optB88-vdW//r2SCAN+rVV10 run on Ru (0001), bare, (cyclopentadienyl)tris(dimethylamido)hafnium adsorbed on a full inhibitor layer of benzenethiol (bound by PhSH → C6H5* + S* + ½ H2; 1.9 per nm²), less one molecule per cell,, 1.57 nm² supercell (remark: not checked against measurements) finished: E_ads of the molecule (negative = bound) = -1.81 eV
HSE06-D3(BJ)//r2SCAN+rVV10 run on amorphous SiO2 with 4.1 OH/nm², (tert-butylimido)tris(dimethylamido)tantalum adsorbed, 1.45 nm² supercell (remark: not checked against measurements; one patch of a glass that a learned potential made; the slab has a lower form) finished: E_ads of the molecule (negative = bound) = -1.52 eV
r2SCAN+rVV10 run on W (110), bare, bis(ethylcyclopentadienyl)ruthenium adsorbed on a full inhibitor layer of pyridine (bound by pyridine → C5H4N* + ½ H2; 4.7 per nm²), 1.48 nm² supercell (remark: not checked against measurements) finished: E_ads of the molecule (negative = bound) = -0.77 eV
r2SCAN+rVV10 run on Si(100)-(2×1) with Cl-Si-Si-Cl surface dimers (one Cl per dimer atom), Ge2H6 adsorbed, 1.18 nm² supercell (remark: not checked against measurements) finished: E_ads of the molecule (negative = bound) = -0.24 eV
optB88-vdW//r2SCAN+rVV10 run on Mo (110), bare, MoO2Br2 adsorbed on a full inhibitor layer of bis(dimethylamino)dimethylsilane (bound by SiMe2(NMe2)2 → SiC6H17N2* + ½ H2; 2.0 per nm²), less one molecule per cell,, 1.54 nm² supercell (remark: not checked against measurements) finished: E_ads of the molecule (negative = bound) = -5.55 eV
r2SCAN+rVV10 run on hydroxylated (-111) surface of monoclinic ZrO2, with 4.5 bridging OH groups per nm², H2 adsorbed on a full inhibitor layer of acetylacetone (enol) (bound by Hacac + OH* → C5H7O2* + H2O; 3.0 per nm²), 1.33 nm² supercell (remark: this method missed its lab check on layers' densities and losses) finished: E_ads of the molecule (negative = bound) = -0.07 eV
r2SCAN+rVV10 run on AlN(0001) with 75% of the surface Al atoms bearing NH2 and 25% bearing NH3, dicarbonyl(cyclopentadienyl)(ethyl)ruthenium adsorbed, 1.00 nm² supercell (remark: not checked against measurements; the polar slab has an unscreened field) finished: E_ads of the molecule (negative = bound) = -0.66 eV
r2SCAN+rVV10 run on a-Si3N4 with 4.3 NH2/nm² and 4.3 NH/nm², tricarbonyl(trimethylenemethane)ruthenium adsorbed on a full inhibitor layer of CF3COOH (bound by CF3COOH + NH2* → C2O2F3* + NH3; 3.4 per nm²), less one molecule per cell,, 1.16 nm² supercell (remark: not checked against measurements; one patch of a glass that a learned potential made; the slab has a lower form) finished: E_ads of the molecule (negative = bound) = -0.77 eV
rev-vdW-DF2//r2SCAN+rVV10 run on amorphous Al2O3 with 7.2 OH/nm², tricarbonyl(trimethylenemethane)ruthenium adsorbed on a full inhibitor layer of ethanol (bound by EtOH + OH* → C2H5O* + H2O; 5.4 per nm²), 1.11 nm² supercell (remark: not checked against measurements; one patch of a glass that a learned potential made; the slab has a lower form) finished: E_ads of the molecule (negative = bound) = -0.47 eV
r2SCAN+rVV10 run on amorphous HfO2 with 6.7 OH/nm², MoO2Cl2 adsorbed on a full inhibitor layer of 3-hexyne (bound by hexyne + H* → C6H11*; 2.5 per nm²), 1.19 nm² supercell (remark: not checked against measurements; one patch of a glass that a learned potential made) finished: E_ads of the molecule (negative = bound) = -0.44 eV
optB88-vdW//r2SCAN+rVV10 run on bare Cu(111), tricarbonyl(trimethylenemethane)ruthenium adsorbed on a full inhibitor layer of 1-hexyne (bound by BuCCH → C6H9* + ½ H2; 6.1 per nm²), 1.48 nm² cell (remark: not checked against measurements) finished: E_ads of the molecule (negative = bound) = -0.38 eV